dolomite CaMgC2O6 [R-3], +1.6% uniaxial strain along [11-20] | HSE06 | calculated VBM–CBM gap 7.19 eV
Ga5FeLu [P4/mmm, No. 123] | HSE06 | D(E) averaged from about 0.2 eV below to about 0.2 eV above E_F 0.289 states/eV per atom
Au3AsS4 [Pmn2_1, No. 31] | HSE06 (remark: doubtful: it relaxed to a cell whose proportions differ from the given one's by over 8%) | calculated VBM–CBM gap 0.54 eV
AgInSe2 [P-42_1m, No. 113], lattice parameters set to YAgSe2 values | PET-OMat-S+D3(BJ) (machine-learned potential) | bulk modulus B 52 GPa; vs measured: unstrained AgInSe2 (chalcopyrite, I-42d): bulk modulus = 42 GPa
MnZrGe [I4/mmm, No. 139], [001] axis strained uniaxially by +0.75% | LDA (remark: doubtful) | E(ε) − E(0) 0.487 meV/atom | applied uniaxial stress (σ > 0 for tension) 1.155 GPa
AgAuLa2Mg4 [Pm, No. 6] | PET-OMat-S (machine-learned potential) | ΔH_f -0.39 eV/atom
Sn2SrTe3 [P-3m1, No. 164] | PBEsol | CBM effective mass 0.16 mₑ
AgRhF6 [R-3, No. 148] | PBEsol | cell volume per atom 13.5 Å³ per atom
Hf3S5Se [Cm, No. 8], +2.25% [010]/[100] shear strain | HSE06+D3 (remark: doubtful) | CBM effective mass 0.56 mₑ
YTiF6 [Fm-3m], +1% biaxial strain in the (110) plane, other dimensions held | HSE06 | max. atomic spin moment m_s 0.907 μ_B
PtRbCsH4 [I-4m2, No. 119] | HSE06 | CBM effective mass 0.66 mₑ
ZnLaCd4 [Pmma, No. 51] | PET-OMAD-S (machine-learned potential) | cell volume per atom 22.4 Å³ per atom
TaMo2S6 [C2/m, No. 12] | r²SCAN+rVV10 | D_calc 5.486 g/cm³ | average nearest-neighbour interatomic distance 2.407 Å | length of lattice vector a 13.29 Å | b-axis length 3.291 Å | c lattice constant 8.395 Å | conventional unit cell angle β 111.3 °
Co3CrV4 [P4/mmm, No. 123] | PBEsol | length of lattice vector a 2.866 Å | c lattice constant 11.37 Å | D_calc 7.690 g/cm³ | average nearest-neighbour interatomic distance 2.468 Å | shortest V nearest-neighbour distance 2.456 Å | longest V bond length in the first coordination shell 2.877 Å
Ga4P3As [I-42m, No. 121] | HSE06 | calculated VBM–CBM gap 2.11 eV; vs measured: GaP0.75As0.25 (alloy, F-43m): band gap = 2.12 eV (300 K, indirect, single-crystal epitaxial film, optical measurement)
Zr2GeSbTe2 [P-4m2, No. 115] | MS-PBEl | D(E) averaged from about 0.2 eV below to about 0.2 eV above E_F 0.338 states/eV per atom
In2ZnSe4 [R3m, No. 160] | vdW-DF3-opt2 | calculated VBM–CBM gap 0.00 eV; vs measured: In2ZnSe4 (defect chalcopyrite, I-4): band gap = 1.82 eV (298 K)
ZnCu6Ni [P4/mmm, No. 123], +1.5% (001) biaxial strain, out-of-plane dimension fixed | BLYP | D(E) averaged from about 0.2 eV below to about 0.2 eV above E_F 0.351 states/eV per atom
CdLi2SiS2Se2 [Cc, No. 9] | PBEsol | direction-averaged hole mass m_h (harmonic mean) 0.811 mₑ
SnAu6Ti [C2/m, No. 12], (001) plane strained biaxially by +1.5% | PBEsol | cell volume per atom 17.6 Å³ per atom
AuV [P4/mmm, No. 123], [001] axis strained uniaxially by -3% | SevenNet-l3i5 (machine-learned potential) | cell volume per atom 15.9 Å³ per atom
W4Ni3 [P6/mmm] | HSE06 | cell volume per atom 13.3 Å³ per atom
Rb2GeBr4 [I4/mmm, No. 139] | PBEsol | cell volume per atom 35.9 Å³ per atom
LaNaK2F6 [I4/m, No. 87], (001) plane strained biaxially by +1.5% | HSE06 | CBM effective mass 0.57 mₑ